germanium [Fd-3m], As_Ge at the perfect screw dislocation, Burgers vector 1/2⟨110⟩, line along ⟨110⟩, core structure: glide set, reconstructed with a double period, one defect per 16.1 Å of line | HSE06 on r2SCAN geometries (remark: the same calculation in r2SCAN missed its lab check in Si; the clean core has a lower form, which was corrected for; an electronic state is unsure) | binding energy to the dislocation (positive if they attract, Fermi level 48% of the way up the gap, charge 0 at the core and +1 in the bulk) 0.18 eV | binding energy to the dislocation (positive if they attract, charge +1) 0.14 eV
gallium(III) phosphide [F-43m], interstitial Cu at the core of the 30° Shockley partial dislocation with P core atoms, Burgers vector 1/6⟨112⟩, line along ⟨110⟩, glide plane (111), core structure: glide set, with its core atoms paired along the line, one defect per 15.4 Å of line | dielectric-dependent r2SCAN hybrid on r2SCAN geometries (remark: the same calculation in r2SCAN missed its lab check in Si; includes the potential of a charged line, which depends on the cell) | binding energy to the dislocation (positive if they attract, Fermi level at mid-gap, charge -1 at the core and +1 in the bulk) 1.64 eV
silicon carbide [F-43m], Ti_Si at the C core of the 90° Shockley partial dislocation, Burgers vector 1/6⟨112⟩, line along ⟨110⟩, glide plane (111), core structure: glide set, with the double-period reconstruction, one defect per 12.3 Å of line | dielectric-dependent r2SCAN hybrid on r2SCAN geometries (remark: the same calculation in r2SCAN missed its lab check in Si) | binding energy to the dislocation (positive if they attract, charge 0) 0.85 eV
gallium(III) arsenide [F-43m], Te_As at the As core of the Frank partial bounding an intrinsic stacking fault, b = 1/3⟨111⟩, ξ = ⟨110⟩, SF plane (111), best core geometry from the search, supercell length 16.0 Å per defect along the line | DFT (r2SCAN) (remark: this method missed its lab check in Si; includes the potential of a charged line, which depends on the cell) | binding energy to the dislocation (positive if they attract, charge +1) 0.62 eV
silicon [Fd-3m], positive (interstitial-type) Frank partial with an Zr interstitial, Burgers vector 1/3⟨111⟩, line along ⟨110⟩, fault plane (111), core structure: 5/7 ring, with every atom fourfold, one defect per 15.4 Å of line | DFT (r2SCAN) (remark: this method missed its lab check) | binding energy to the dislocation (positive if they attract, Fermi level at mid-gap, charge 0 at the core and +1 in the bulk) 1.77 eV | binding energy to the dislocation (positive if they attract, charge +1) 1.63 eV | binding energy to the dislocation (positive if they attract, charge 0) 2.02 eV
aluminum nitride [P63mc], O_i at a pure-edge threading dislocation with b = 1/3⟨11-20⟩, Burgers vector 1/3⟨11-20⟩, line along [0001], glide plane (1-100), core structure: 4 ring, one defect per 10.0 Å of line | dielectric-dependent r2SCAN hybrid on r2SCAN geometries (remark: the same calculation in r2SCAN missed its lab check in Si; the clean core has a lower form, which was corrected for; the core shifts or is rebuilt, so it depends on the defects' spacing) | binding energy to the dislocation (positive if they attract, Fermi level at mid-gap, charge -1 at the core and 0 in the bulk) 5.44 eV
Nb [Im-3m], Re on Nb's site at the 1/2⟨111⟩ edge dislocation, Burgers vector 1/2⟨111⟩, line along ⟨112⟩, glide plane (110), one defect per 8.0 Å of line | DFT (PBEsol) (remark: the same calculation in r2SCAN missed its lab check in other metals; only the best place tried, as it's hardly bound or is repelled) | binding energy to the dislocation (positive if they attract) -0.08 eV
indium(III) phosphide [F-43m], N_P substitutional defect at a 30° Shockley partial with P core, Burgers vector 1/6⟨112⟩, line along ⟨110⟩, glide plane (111), core structure: glide set, with its core atoms paired along the line, one defect per 16.7 Å of line | dielectric-dependent r2SCAN hybrid on r2SCAN geometries (remark: the same calculation in r2SCAN missed its lab check in Si) | binding energy to the dislocation (positive if they attract, charge 0) 0.52 eV
Ta [Im-3m], Mo on Ta's site at the ⟨100⟩ edge dislocation, Burgers vector ⟨100⟩, line along ⟨011⟩, glide plane (011), one defect per 9.3 Å of line | r2SCAN on PBEsol geometries (remark: this method missed its lab check) | binding energy to the dislocation (positive if they attract) 0.17 eV
zinc(II) sulfide [F-43m], Li_Zn at the perfect screw dislocation, Burgers vector 1/2⟨110⟩, line along ⟨110⟩, core structure: shuffle set, in the middle of a six-membered ring, one defect per 15.2 Å of line | HSE06 on r2SCAN geometries (remark: the same calculation in r2SCAN missed its lab check in Si) | binding energy to the dislocation (positive if they attract, charge -1) 0.44 eV
GaSb [F-43m], Si on Sb's site at the Ga core of the 90° Shockley partial, Burgers vector 1/6⟨112⟩, line along ⟨110⟩, glide plane (111), core structure: glide set, with the double-period reconstruction, one defect per 17.3 Å of line | DFT (r2SCAN) (remark: this method missed its lab check in Si; includes the potential of a charged line, which depends on the cell) | binding energy to the dislocation (positive if they attract, Fermi level 0.07 eV above the valence band) -0.14 eV | binding energy to the dislocation (positive if they attract, Fermi level 0.37 eV above the valence band) -0.21 eV
cadmium telluride [F-43m], Cu interstitial at the Te-terminated core of the Frank partial dislocation of interstitial character, b = 1/3⟨111⟩, ξ = ⟨110⟩, SF plane (111), best core geometry from the search, supercell length 18.5 Å per defect along the line | DFT (r2SCAN) (remark: this method missed its lab check in Si; the clean core has a lower form, which was corrected for; the core shifts or is rebuilt, so it depends on the defects' spacing; includes the potential of a charged line, which depends on the cell) | binding energy to the dislocation (positive if they attract, charge +1) 1.04 eV
AlP [F-43m], Cd on Al's site at the P core of the 30° Shockley partial, Burgers vector 1/6⟨112⟩, line along ⟨110⟩, glide plane (111), core structure: glide set, with its core atoms paired along the line, one defect per 15.5 Å of line | DFT (r2SCAN) (remark: this method missed its lab check in Si; includes the potential of a charged line, which depends on the cell) | binding energy to the dislocation (positive if they attract, Fermi level 1.04 eV above the valence band) 0.63 eV | binding energy to the dislocation (positive if they attract, Fermi level 1.38 eV above the valence band) 0.63 eV
molybdenum [Im-3m], substitutional Cr on the Mo site at the 1/2⟨111⟩ 71° mixed dislocation, 1/2⟨111⟩(110) slip system, dislocation line along ⟨111⟩, one defect every 8.1 Å along the dislocation | RPBE on PBEsol geometries (remark: the same calculation in r2SCAN missed its lab check in other metals) | binding energy to the dislocation (positive if they attract) 0.65 eV
zinc(II) oxide [P63mc], N replacing O at a mixed edge–screw threading dislocation with an a+c Burgers vector, Burgers vector b = 1/3⟨11-23⟩, ξ ∥ [0001], glide plane (1-100), most stable core structure found, defect spacing of 10.4 Å along the dislocation line | DFT (r2SCAN) (remark: this method missed its lab check in Si; the core shifts or is rebuilt, so it depends on the defects' spacing; may not be converged with the cell's size) | binding energy to the dislocation (positive if they attract, Fermi level 0.11 eV above the valence band) 1.09 eV | binding energy to the dislocation (positive if they attract, Fermi level 1.19 eV above the valence band) 0.31 eV
ZnSe [F-43m], Cu on Zn's site at the perfect screw dislocation, Burgers vector 1/2⟨110⟩, line along ⟨110⟩, lowest core structure found, one defect per 16.0 Å of line | dielectric-dependent r2SCAN hybrid on r2SCAN geometries (remark: the same calculation in r2SCAN missed its lab check in Si) | binding energy to the dislocation (positive if they attract, charge -1) 0.25 eV
aluminum arsenide [F-43m], interstitial Zn at the core of the 90° Shockley partial dislocation with As core atoms, Burgers vector 1/6⟨112⟩, line along ⟨110⟩, glide plane (111), core structure: glide set, with the double-period reconstruction, one defect per 16.1 Å of line | HSE06 on r2SCAN geometries (remark: the same calculation in r2SCAN missed its lab check in Si; the core shifts or is rebuilt, so it depends on the defects' spacing) | binding energy to the dislocation (positive if they attract, charge 0) 2.00 eV
carbon [Fd-3m], Al_C at a Lomer edge dislocation, Burgers vector 1/2⟨110⟩, line along ⟨110⟩, glide plane (001), core structure: 5/7 ring, one defect per 10.1 Å of line | dielectric-dependent r2SCAN hybrid on r2SCAN geometries (remark: the same calculation in r2SCAN missed its lab check in Si; the crystal between the cell's cores is strongly sheared) | binding energy to the dislocation (positive if they attract, charge -1) 6.14 eV
gallium(III) nitride [P63mc], substitutional Y on the Ga site at a perfect basal ⟨a⟩ screw dislocation, Burgers vector 1/3⟨11-20⟩, line along ⟨11-20⟩, core structure: shuffle set, in the middle of a six-membered ring, one defect per 12.7 Å of line | dielectric-dependent r2SCAN hybrid on r2SCAN geometries (remark: the same calculation in r2SCAN missed its lab check in Si) | binding energy to the dislocation (positive if they attract, charge 0) 1.80 eV
boron nitride [F-43m], N_B at the perfect screw dislocation, b = 1/2⟨110⟩, line direction ⟨110⟩, lowest-energy core structure found, one defect per 10.2 Å of line | HSE06 on r2SCAN geometries (remark: the same calculation in r2SCAN missed its lab check in Si) | binding energy to the dislocation (positive if they attract, Fermi level at mid-gap, charge -1 at the core and 0 in the bulk) 4.39 eV | binding energy to the dislocation (positive if they attract, charge 0) 4.21 eV | binding energy to the dislocation (positive if they attract, charge -1) 6.31 eV | binding energy to the dislocation (positive if they attract, charge -2) 7.64 eV